First-principles data

| Compound | Space group | System | Method | Calculated band gap [eV] |
|---|---|---|---|---|
| TlBO3 | R-3c | start: HSE06 | G₀W₀@HSE06 with spin-orbit coupling | 3.01 |